Task: estimate the harmonic transition-state theory on optB88-vdW//rev-vdW-DF2 result for the reaction Mo((CH3)3CNH)((CH3)3CN)(NH3)* → Mo((CH3)3CN)2(NH3)* + H* on Mo/N-terminated β-Mo2N(001) (remark: the same calculation in rev-vdW-DF2 missed its lab check on barriers; the program warned about an electronic state; the barrier may be too low, as DFT didn't follow the whole path).
Answer: log10 k_f(200 °C) in s⁻¹ 3.2, log10 k_f(300 °C) in s⁻¹ 4.9, log10 k_f(400 °C) in s⁻¹ 6.2 and log10 k_b (s⁻¹ per site, unit coverages) at 300 °C 1.8